| Formula | System | Method | Spin-up minus spin-down electron count in the atom's Voronoi cell [electrons] |
|---|---|---|---|
| elemental silicon-I | Ga_Si–V_Si, charge 0, spin 1/2, about Cs symmetry, nucleus: Si with 4 Si at 2.36 Å, 3.83 Å from the atom with the most spin | PBEsol on HSE06 geometries | 0.031 |
| monoclinic hafnium(IV) oxide | Ti_i defect, charge -1, spin 1/2, about C1 symmetry, nucleus: Hf with 7 O at 2.03 to 2.25 Å, 5.15 Å from the atom with the most spin | r2SCAN on HSE06 geometries | 0.009 |